PbZrO₃ [Imma] was studied in DFT-r2SCAN, where its crystal density equals 8.13 g/cc, its energy relative to competing phases equals 47 meV per atom and its crystal binding energy relative to isolated atoms equals 6.10 eV atom⁻¹. In experiments on PbZrO3 (Pbam), the density is 8.3 g/cm³. Within DFT-r2SCAN, Hf3Ti2NbN6 [C2/m] is found to have a shear modulus of 158 GPa and a Young's modulus E of 399 GPa. LiAlSiTe₄ [Pm] (temperature: 300) was studied in Boltzmann equation in PET-MAD, on a structure that the potential relaxed and DFT didn't, where its isotropic average of the lattice thermal conductivity κ_l at 300 K from MLP-based BTE calculations equals 6.34 W/(m·K), its κ_ph at 300 K along the most thermally conductive direction, from the BTE using a machine learning potential (MLP) equals 10.49 W/(m·K), its smallest principal value of the MLIP-based BTE lattice thermal conductivity tensor at 300 K equals 1.65 W/(m·K), its κ_L,max/κ_L,min at 300 K (MLIP, BTE) equals 6.38, its average isotopically pure lattice thermal conductivity at 300 K (BTE, machine-learning potential) equals 6.65 W/(m·K) and its MLIP-BTE average phonon linewidth normalized by frequency at 300 K equals 0.90 %. Within r²SCAN, harmonic, K₃Pb₅ThF₁₇ [Pm] (element: F) is found to have a lowest zone-centre optical mode frequency calculated with r2SCAN (negative if imaginary) of 24 1/cm, a frequency of the top phonon branch at Γ at the r2SCAN level, ignoring LO-TO splitting of 448 1/cm, a lowest wavenumber of the cell-doubling phonons calculated with r2SCAN (negative if imaginary) of 22 1/cm, a frequency of the most unstable phonon mode from r2SCAN (negative, or 0 if all modes are stable) of 0 1/cm, an ω_max (r2SCAN) of 453 1/cm and a phonon DOS centroid (r2SCAN) of 179 1/cm. Ba2NbVO6 [I4/mmm] was studied in DFT-HSE06, where its phonon MFP at 50% of cumulative κ_L at 300 K from the HSE06 Boltzmann transport equation equals 31.5 nm, its 4ph share of the total scattering rate of heat-carrying phonons at 300 K (HSE06 phonon BTE) equals 4.3 % and its fraction of bulk lattice thermal conductivity retained at a grain size of 50 nm at 300 K (HSE06) equals 61 %. Lu₃Se₂S₂ [Cmmm] was studied in r²SCAN+rVV10, where its theoretical band gap E_g equals 0.00 eV. Within DFT-r2SCAN, HfCuSn [P63mc] is found to have a shear modulus of 66 GPa and a Young's modulus E of 167 GPa. Within DFT-r2SCAN, Na4Li2O [P-3m1] is found to have a bulk modulus B of 15 GPa. rock-salt SnSe [Fm-3m] was studied in HSEsol, where its formation energy per atom equals -0.42 eV atom⁻¹. When SnSe (Pnma) is measured, the formation enthalpy is -94.1 kJ/mol (298 K). Within phonons alone in r²SCAN, at 300 K, TiSiS [P4/nmm] (spin-orbit: if heavy) is found to have a phonon-limited electrical resistivity at 300 K (r2SCAN, including any spin-orbit correction) of 28.84 μΩ-cm and an electron MFP at 300 K (r²SCAN, incl. SOC correction if any) of 13.2 nm. Within DFT-r2SCAN, Cs₃Cu₅O₄ [C2/m] is found to have a theoretical minimum direct band gap of 1.37 eV and a theoretical band gap in the presence of spin-orbit coupling of 1.05 eV. Within HSEsol, Ir2Si3S [P21] is found to have a formation energy per atom of -0.62 eV atom⁻¹. Within r²SCAN+U, Bi2MnTiO6 [P21] is found to have a bulk modulus B of 65 GPa. Within G0W0 from r²SCAN, CdTe₃ [Im-3m] is found to have a G0W0 quasiparticle lifetime of electrons 2 eV above the Fermi level of 6.5 fs, an electron inelastic mean free path λ at 2 eV in the G0W0 approximation of 6.7 nm and an electron inelastic mean free path λ at 5 eV in the G0W0 approximation of 3.1 nm. Within DFT-r2SCAN, LaCuSe₂ [P3m1] is found to have a bulk modulus B of 59 GPa. Rb4KBa [P4/mmm] was studied in DFT-r2SCAN, where its formation energy per atom equals 0.04 eV atom⁻¹.